Simulation summary

1. α-alumina [R-3c], Ni interstitial defect, charge +3, spin 1/2, about Ci symmetry, nucleus: Ni with 6 O at 1.85 to 1.98 Å and 2 Al at 2.27 to 2.28 Å, part of the defect and with the most spin: r2SCAN on HSE06 geometries spin-up minus spin-down electron count in the atom's Voronoi cell 0.785 electrons
2. monoclinic HfO2 [P21/c], Al on Hf's site next to La on Hf's site, charge -1, spin 1/2, about C1 symmetry, nucleus: Hf with 7 O at 2.02 to 2.32 Å, 2.13 Å from the atom with the most spin: DD-PBE0 on HSE06 geometries (remark: this charge is never the stable one) spin-up minus spin-down electron count in the atom's Voronoi cell -0.016 electrons
3. 4H-silicon carbide [P6_3mc], Mg–Cl defect pair (Mg_Si–Cl_C), 4H polytype, charge 0, spin 1/2, on the hexagonal site of C and the quasi-cubic site of Si, about C1 symmetry, nucleus: Si with 3 C at 1.83 Å, 1 Cl at 2.47 Å and 3 Si at 2.61 to 2.64 Å, with the most spin: HSE06 spin-up minus spin-down electron count in the atom's Voronoi cell 0.326 electrons, s contribution to the site's PAW-sphere spin magnetisation 0.015 electrons, local p-channel spin population (PAW-sphere projection) 0.139 electrons, integrated d spin density inside the atomic PAW sphere 0.014 electrons
4. baddeleyite (zirconia), vacancy–Sr defect pair (Vac_O–Sr_Zr), charge -1, spin 1/2, on the O site with 3 Zr at a mean 2.09 Å, about C1 symmetry, nucleus: Zr with 6 O at 2.07 to 2.18 Å, with the most spin: PBEsol on HSE06 geometries spin-up minus spin-down electron count in the atom's Voronoi cell 0.275 electrons
5. hexagonal lanthanum oxide [P-3m1], Cu-for-La substitution, charge +2, spin 1, about C1 symmetry, nucleus: Cu with 4 O at 1.84 to 1.88 Å and 2 La at 3.21 to 3.22 Å, part of the defect, 3.66 Å from the atom with the most spin: HSE06 (remark: a lower, rearranged state exists) spin-up minus spin-down electron count in the atom's Voronoi cell -0.003 electrons, integrated d spin density inside the atomic PAW sphere -0.001 electrons
6. c-silicon, Se–As defect pair (Se_Si–As_Si), charge 0, spin 1/2, about C3v symmetry, nucleus: Si with 4 Si at 2.35 to 2.36 Å, 3.86 Å from the atom with the most spin, mean of 3 alike: PBEsol on HSE06 geometries (remark: probably depends on the cell's size) spin-up minus spin-down electron count in the atom's Voronoi cell 0.009 electrons
7. cubic yttrium oxide, Ge–Ge defect pair (Ge_Y–Ge_Y), charge +1, spin 1/2, on the Y site with 6 O at a mean 2.28 Å and the Y site with 6 O at a mean 2.28 Å, about C1 symmetry, nucleus: Y with 6 O at 2.22 to 2.48 Å, 3.69 Å from the atom with the most spin: PBEsol on HSE06 geometries (remark: this charge is never the stable one) spin-up minus spin-down electron count in the atom's Voronoi cell 0.009 electrons
8. ordered Hf0.5Zr0.5O2 [Pc], W–Sr defect pair (W_Hf–Sr_Hf), polar orthorhombic phase, Hf and Zr in alternate (001) planes, charge +1, spin 1/2, about C1 symmetry, nucleus: W with 7 O at 1.77 to 2.30 Å, part of the defect, 3.77 Å from the atom with the most spin: r2SCAN on HSE06 geometries (remark: this charge is never the stable one) spin-up minus spin-down electron count in the atom's Voronoi cell -0.001 electrons
9. zinc-blende gallium phosphide [F-43m], Hf-for-Ga substitution, charge 0, spin 1/2, about D2 symmetry, nucleus: P with 3 Ga at 2.35 to 2.36 Å and 1 Hf at 2.49 Å, 2.49 Å from the atom with the most spin, mean of 4 alike: HSE06 spin-up minus spin-down electron count in the atom's Voronoi cell 0.033 electrons, s contribution to the site's PAW-sphere spin magnetisation -0.003 electrons, local p-channel spin population (PAW-sphere projection) -0.013 electrons, integrated d spin density inside the atomic PAW sphere 0.010 electrons
10. monoclinic gallium oxide, S–S defect pair (S_O–S_O), charge +1, spin 1/2, on the O site with 3 Ga at a mean 1.91 Å and the O site with 3 Ga at a mean 1.91 Å, about Ci symmetry, nucleus: Ga with 4 O at 1.83 to 1.86 Å, 4.77 Å from the atom with the most spin, mean of 2 alike: r2SCAN on HSE06 geometries (remark: this charge is never the stable one) spin-up minus spin-down electron count in the atom's Voronoi cell 0.003 electrons
11. diamond-cubic Ge [Fd-3m], Hg on Ge's site, at the measured lattice, charge -1, spin 1/2, about Cs symmetry, nucleus: Ge with 4 Ge at 2.43 to 2.46 Å, 6.26 Å from the atom with the most spin: PBEsol on HSE06 geometries (remark: probably depends on the cell's size; sensitive to the k-mesh) spin-up minus spin-down electron count in the atom's Voronoi cell 0.014 electrons
12. hexagonal gallium nitride, Mn–As defect pair (Mn_Ga–As_N), charge +1, spin 3/2, about Cs symmetry, nucleus: Mn with 3 N at 1.89 to 1.90 Å and 1 As at 2.28 Å, part of the defect and with the most spin: r2SCAN on HSE06 geometries spin-up minus spin-down electron count in the atom's Voronoi cell 2.971 electrons
13. anatase titanium dioxide [I4_1/amd], Ni-for-Ti substitution, charge +2, spin 1, about C2 symmetry, nucleus: Ni with 6 O at 1.84 to 1.86 Å, part of the defect, 1.84 Å from the atom with the most spin: DD-PBE0 on HSE06 geometries (remark: a lower, rearranged state exists) spin-up minus spin-down electron count in the atom's Voronoi cell 0.052 electrons
14. zinc-blende indium phosphide, In-on-P antisite defect, charge +2, spin 1, about C3v symmetry, nucleus: P with 4 In at 2.55 to 2.56 Å, 8.15 Å from the atom with the most spin, mean of 3 alike: DD-PBE0 on HSE06 geometries (remark: the ground state is unsure) spin-up minus spin-down electron count in the atom's Voronoi cell 0.013 electrons
15. α-quartz silica, Cu–Sn defect pair (Cu_i–Sn_Si), charge +2, spin 1/2, about C1 symmetry, nucleus: Sn with 4 O at 1.86 to 2.00 Å, part of the defect, 2.98 Å from the atom with the most spin: HSE06 spin-up minus spin-down electron count in the atom's Voronoi cell 0.001 electrons, s contribution to the site's PAW-sphere spin magnetisation -0.001 electrons, integrated d spin density inside the atomic PAW sphere -0.001 electrons
16. zinc-blende gallium arsenide [F-43m], vacancy–S defect pair (Vac_Ga–S_As), charge -1, spin 1/2, about Cs symmetry, nucleus: Ga with 4 As at 2.44 to 2.47 Å, 2.44 Å from the atom with the most spin, mean of 2 alike: DD-PBE0 on HSE06 geometries spin-up minus spin-down electron count in the atom's Voronoi cell 0.008 electrons